| Crystal | Case | Functional | Remark | Result |
|---|---|---|---|---|
| free-standing (-111) slab of monoclinic (P21/c) Hf₀.₅Zr₀.₅O₂ with 5 cation layers | Hf and Zr in alternate planes, with 4 × (O replaced by NH) on each face per 44 Å² cell | LDA on r2SCAN+rVV10 geometries | not checked against measurements | surface formation energy (mean of both faces, relative to the crystal and free NH3 and H2O at 0 K) 2.86 J/m²; energy above the monoclinic bulk (space group P21/c), with NH₃ and H₂O referenced to the free molecules at 0 K 784.5 meV per cation; reaction energy relative to the bare film per O replaced by NH, with NH₃ consumed and H₂O released (negative if favorable) 1.041 eV |
| free-standing (011) slab of nonpolar orthorhombic (Pbcn) ZrO₂ with 8 cation layers | indexed on a 5.0 × 5.6 × 5.2 Å cell, with 2 H2O taken up on each face per 38 Å² cell | LDA on r2SCAN+rVV10 geometries | the same calculation in r2SCAN+rVV10 missed its lab check; the Pbcn crystal isn't quite a minimum; it may have no barrier to the lower form; only metastable | surface formation energy (mean of both faces, relative to the crystal and free H2O at 0 K) 0.20 J/m² |
| free-standing (010) slab of polar orthorhombic (Pca21) HfO₂ with 6 cation layers | polar axis c, with 1 NH3 taken up on each face per 26 Å² cell | r2SCAN+rVV10 | not checked against measurements | surface formation energy (mean of both faces, relative to the crystal and free NH3 at 0 K) 1.34 J/m²; E_rel w.r.t. monoclinic P21/c bulk and NH₃(g) at 0 K 410.9 meV per cation; ΔE_bulk of the parent phase relative to the m-phase (P21/c) 44.8 meV per cation; total-energy change on adsorption per NH₃ added to the pristine slab (negative if stabilizing) -1.631 eV |